Simulation summary

The reaction Zn* + Hhfac(g) → Zn(hfac)* + H* (on O) at a top Zn atom (originally bonded to 3 O) on bare wurtzite ZnO(10-10) (1.34 nm² cell) was studied in r2SCAN+rVV10 (remark: not checked against measurements), where its reaction energy of the ligand's uptake equals -2.63 eV.
Within harmonic transition-state theory on RPBE//rev-vdW-DF2, the reaction SiH3SiH2* → SiH3* + SiH2* on Si-terminated NiSi2(111) is found to have a log10 of the forward rate constant in s⁻¹ (200 °C) of 3.5, a log10 of the forward rate constant in s⁻¹ (300 °C) of 4.9, a log10 of the forward rate constant in s⁻¹ (400 °C) of 6.0 and a log10 of the backward rate constant in s⁻¹ (300 °C, per site at unit coverages) of 4.4.
Within DFT (r2SCAN), Si-doped Pca21 HfO2, 12.5% of cation sites, with (100)-layered dopants occupying adjacent cation planes in sequence (stress-free, Hf28Si4O64 cell) is found to have a mean static permittivity (at fixed strain) of 22.6, a static permittivity along the long axis a (at fixed strain) of 18.5, a static permittivity along b (at fixed strain) of 23.9 and a static permittivity along the polar axis c (at fixed strain) of 25.5.
wurtzite-type AlN with scandium substituted on 16.7% of the cation sites ((0001) film at +1% biaxial strain, one quasi-random Al40Sc8N48 cell) was studied in r2SCAN+rVV10, where its mean Born effective charge of Al (perpendicular to c) equals 2.58 e, its mean Born effective charge of Al (along c) equals 2.74 e, its mean Born effective charge of Sc (perpendicular to c) equals 2.95 e, its mean Born effective charge of Sc (along c) equals 3.26 e, its mean Born effective charge of N (perpendicular to c) equals -2.64 e and its mean Born effective charge of N (along c) equals -2.82 e.
Within DFT-PBEsol, polar orthorhombic HfO2 whose cation sites are 6.25% Y and 6.25% Sc, with 3.12% of the O sites vacant to compensate (stress-free, one quasi-random Hf28Y2Sc2O62 cell) (remark: not checked against measurements) is found to have a lattice constant a of 5.229 Å, a lattice constant b of 5.032 Å and a lattice constant c of 5.082 Å.
Within rev-vdW-DF2//r2SCAN+rVV10, (cyclopentadienyl)tris(dimethylamido)hafnium adsorbed on a full inhibitor layer of trimethylamine (bound by NMe3 → C3H8N* + ½ H2; 3.2 per nm²), less one molecule per cell, on clean Ru(0001) (1.57 nm² cell) (remark: not checked against measurements) is found to have a molecular adsorption energy (negative if bound) of -0.88 eV.
the gas-phase DEA reaction VO(NH2)3 + e⁻ → V(NH2)3 + O⁻ was studied in PBE0-D3(BJ)//ωB97X-D3(BJ) (remark: not checked against measurements), where its thermochemical threshold energy at 0 K equals 4.62 eV.
Within hybrid DFT (HSE06), the B_Si defect in 4H-silicon carbide (4H polytype, charge 0, spin 1/2, on the hexagonal site of Si, about Cs symmetry, nucleus: B with 3 C at 1.65 to 1.66 Å, part of the defect, 2.41 Å from the atom with the most spin) (remark: in a test radical the isotropic part was over 25% off the all-electron value) is found to have an isotropic ¹¹B hyperfine coupling a of -3.15 MHz and an axial ¹¹B hyperfine coupling b (A∥ = a + 2b) of 2.08 MHz.
aqueous Y-O scission with F⁻ as the etching species (Y(OH)2(H2O)-OY(OH)2(H2O) cluster for Y2O3) (3 further explicit waters, etchant at 1 mol/L, a path on which the metal first binds the new group) was studied in B3LYP-D4/C-PCM (remark: this method missed its lab check; the metal has fewer neighbors than in many solids, so may react far more easily than its film; the metal may hold too few waters; ωB97M-V's barriers on metals are below measured ones; forms with a further bridge, which can be much lower, were left out), where its Gibbs energy rise at 25 °C (between the two points that set ωB97M-V's barrier) equals 61.6 kJ/mol.
Within r2SCAN+rVV10, the band of the bend of OH bonded to two Al (one mode per cell) at the reacting site after the step O-H* + SiH3(NSi2H6) → O-SiH3* + disilazane on (0001)-oriented α-Al2O3 with a hydroxylated surface (15.3 bridging OH sites/nm²) (1.4 nm² cell) (remark: the product may have lower forms) is found to have a share of the named motion in the band of 79 %.
gaseous SiHMe (name: hydrido(methyl)silicon) was studied in r2SCAN-D4//ωB97X-D3(BJ) (remark: this method's mean absolute error is over its lab check's limit), where its adiabatic electron affinity equals 0.96 eV.
Within DFT-PBEsol, wurtzite-type AlN with lutetium substituted on 8.33% of the cation sites ((0001) film at +2% biaxial strain, one quasi-random Al44Lu4N48 cell) (remark: not checked against measurements) is found to have a static permittivity perpendicular to c (at fixed strain) of 9.06 and a static permittivity along c (at fixed strain) of 11.32.
a free-standing (101) film of 8 cation layers cut from polar orthorhombic (Pca21) Hf0.5Zr0.5O2 (polar axis c, Hf and Zr in alternate planes, with 4 H2O taken up on each face per 37 Å² cell) was studied in one-shot HSE06 on r2SCAN+rVV10 orbitals and geometries (remark: not checked against measurements), where its energy of the crystal that it was cut from relative to the bulk monoclinic (P21/c) phase equals 66.1 meV per cation.
Within ωB97M-V/SMD//B3LYP-D4, Si-H scission by OH⁻ (aq., SiH2(GeH3)-H cluster for SiGe) (3 further explicit waters, etchant at 1 mol/L, associative path) (remark: this method missed its lab check) is found to have a gas-phase electronic part of the Gibbs energy barrier at 25 °C of -44.4 kJ/mol, a continuum solvation part of the Gibbs energy barrier at 25 °C of 54.1 kJ/mol, a zero-point part of the Gibbs energy barrier at 25 °C of 6.5 kJ/mol, a thermal enthalpy part of the Gibbs energy barrier at 25 °C of -3.0 kJ/mol and an entropic (-TΔS) part of the Gibbs energy barrier at 25 °C of 54.6 kJ/mol.
In1 Li2 Mg1 (space group #225) was studied in RPBE (remark: not checked against measurements), where its electron-phonon coupling constant λ equals 0.415, its transport electron-phonon coupling constant λ_tr equals 0.388 and its logarithmic average phonon energy ω_log equals 13.4 meV.
Within ωB97M(2)//PBE0-D3(BJ), the gas-phase reaction InMe2(NEtMe) → InHMe2 + MeN=CHMe (remark: not checked against measurements) is found to have a reaction enthalpy at 298 K of 95.6 kJ/mol.
Within harmonic transition-state theory on rev-vdW-DF2, the dissociation of adsorbed Al(C2H5)3Br into adsorbed Al(C2H5)2Br and C2H5 on the Al-terminated Al3Ti(110) surface (remark: this method missed its lab check on barriers; only an estimate, as no saddle converged; a reactant or product has no intact minimum) is found to have a log10 of the forward rate constant in s⁻¹ (200 °C) of 9.2, a log10 of the forward rate constant in s⁻¹ (300 °C) of 9.8 and a log10 of the forward rate constant in s⁻¹ (400 °C) of 10.3.
Ni(111) with adsorbed Al(CH3) was studied in r2SCAN+rVV10//rev-vdW-DF2 (remark: the same calculation in rev-vdW-DF2 missed its lab check), where its formation energy (against Al(s), CH4(g) and H2(g)) equals -0.79 eV.
Co/Cu(111) (single adatom) was studied in transition-state theory on r2SCAN+rVV10 (remark: this method missed its lab check on barriers; only a scale, as the barrier is under 3 kT), where its rate per path of hopping in the easiest direction (25 °C) equals 5e+11 s⁻¹, its rate per path of hopping in the easiest direction (100 °C) equals 6.7e+11 s⁻¹, its rate per path of hopping in the easiest direction (250 °C) equals 9.3e+11 s⁻¹ and its rate per path of hopping in the easiest direction (400 °C) equals 1.1e+12 s⁻¹.
Within rev-vdW-DF2, Mo(110) with adsorbed SiHF2 is found to have a shortest bond from adsorbate Si to surface Mo of 2.51 Å, a shortest bond from adsorbate H to surface Mo of 1.87 Å, a shortest bond from adsorbate F to surface Mo of 2.52 Å, a longest F-Si bond length within the adsorbate of 1.67 Å and a Si-H bond length within the adsorbate of 1.68 Å.
The Pt_Si defect in beta-silicon nitride (charge -3, spin 1/2, about C1 symmetry, nucleus: N with 3 Si at 1.72 to 1.77 Å, 4.77 Å from the atom with the most spin) was studied in r2SCAN on HSE06 geometries, where its quadrupole coupling eQVzz/h of ¹⁴N equals -2.29 MHz and its net spin on the atom (in its Voronoi cell) equals 0.015 electrons.
Within DFT (r2SCAN), wurtzite-type AlN with indium substituted on 16.7% of the cation sites ((0001) film at -2% biaxial strain, one quasi-random Al40In8N48 cell, single domain) (remark: not checked against measurements) is found to have an elastic constant C11 of 397 GPa, an elastic constant C12 of 160 GPa, an elastic constant C13 of 109 GPa, an elastic constant C33 of 409 GPa and an elastic constant C44 of 98 GPa.
Within r2SCAN-D4//PBE0-D3(BJ), the gas-phase reaction TaF4(NEt2) → TaHF4 + EtN=CHMe (remark: not checked against measurements) is found to have a reaction enthalpy at 298 K of 201.5 kJ/mol.
Within transition-state theory with Eckart tunneling on PW6B95-D3(BJ)//ωB97X-D3(BJ), the gas-phase protolysis MoCp(CO)2(NO) + HI → MoI(CO)2(NO) + CpH (remark: the same calculation in ωB97M-V missed its lab check on rates) is found to have a log10 of the rate constant in cm³ molecule⁻¹ s⁻¹ (100 °C, high-pressure limit) of -27.2, a log10 of the rate constant in cm³ molecule⁻¹ s⁻¹ (200 °C, high-pressure limit) of -24.5, a log10 of the rate constant in cm³ molecule⁻¹ s⁻¹ (300 °C, high-pressure limit) of -22.7 and a log10 of the rate constant in cm³ molecule⁻¹ s⁻¹ (400 °C, high-pressure limit) of -21.4.
Within transition-state theory on HSE06-D3(BJ)//r2SCAN+rVV10, the reaction PH2(tBu) → C4H10P* + H* (by P-H scission, with the H going to the surface's O, opening one of the surface's Si-O bonds; PH2(tBu) = (tert-butyl)phosphine) on methylated amorphous SiO2 with 2.8 × 10¹⁴ Si-CH3/cm² and 1.4 × 10¹⁴ OH/cm² (SiOCH model) (1.45 nm² cell, gas at 10 Pa) (remark: r2SCAN+rVV10 missed its lab check on sticking probabilities; one patch of a glass that a learned potential made; the product can fall back, so it assumes a further step that takes 1 s; the slab may have a lower form; with estimated vibrations) is found to have a log10 of the net rate per site in s⁻¹, ignoring competing reactions (150 °C) of -32.9, a log10 of the net rate per site in s⁻¹, ignoring competing reactions (250 °C) of -29.4, a log10 of the net rate per site in s⁻¹, ignoring competing reactions (350 °C) of -27.0 and a log10 of the net rate per site in s⁻¹, ignoring competing reactions (450 °C) of -25.2.
W(110) with adsorbed CHCH(O)CHCHC was studied in RPBE//rev-vdW-DF2 (remark: the same calculation in rev-vdW-DF2 missed its lab check), where its formation energy (against CH4(g), H2O(g) and H2(g)) equals 5.36 eV.
Within HSE06 on r2SCAN geometries, an O atom (bonded to 3 In at 2.03 to 2.07 Å) in amorphous In-Ga-O with In:Ga = 3:1 (defect-free, quenched sample 3) (remark: such values missed their lab check; a learned potential made the glass) is found to have a quadrupole coupling C_Q of ¹⁷O of 6.06 MHz.
Within rev-vdW-DF2, *CCHCHO + *O → *CCHCO + *OH on Ir(111) (remark: not checked against measurements) is found to have a reaction energy (each species adsorbed separately) of 0.18 eV.
Within rev-vdW-DF2, CO2* on Al-terminated Al3Ta(110) (remark: this method missed its lab check on binding energies) is found to have a harmonic free energy of adsorption at 10 Pa (200 °C) of 0.20 eV, a harmonic free energy of adsorption at 10 Pa (300 °C) of 0.45 eV and a harmonic free energy of adsorption at 10 Pa (400 °C) of 0.69 eV.
Within PBEsol + Boltzmann transport with a constant relaxation time, Cd1 Ge2 Y2 (space group #127) (r2SCAN structure) (remark: the same calculation in r2SCAN missed its lab check on Hall coefficients for a constant mean free path; a component's sign depends on the scattering that is assumed) is found to have an ordinary weak-field Hall coefficient at 295 K (negative if electron-like) (field along a) of -0.439 ×10⁻¹⁰ m³/C, an ordinary weak-field Hall coefficient at 295 K (negative if electron-like) (field along c) of 21.2 ×10⁻¹⁰ m³/C and an ordinary weak-field Hall coefficient at 295 K (negative if electron-like) (averaged over directions) of 6.77 ×10⁻¹⁰ m³/C.
Within r2SCAN on r2SCAN+rVV10 geometries, a surface O atom (bonded to Si, and to Zr of the adsorbate; 0.1 Å above the adsorbate-free surface's top heavy atom) beside reacted ZrCp(NMe2)3 (turned into C11H24N3Zr (with H from the slab, on O)) on Si(100)(2×1) with 0.5 ML OH and 0.5 ML H paired on each dimer, with OH confined to one side of the row (coverage 0.85 per nm²) (remark: other products may be lower) is found to have a Bader charge of O (ground state) of -1.50 e and a Bader charge of O (with the core hole, counting its charge) of -0.90 e.
Within rev-vdW-DF2, the reaction AlHCl2* → AlCl2* + H* on Al-terminated RuAl(100) (remark: this method puts whole depositions too far uphill) is found to have a reaction energy (each species adsorbed separately) of 0.90 eV.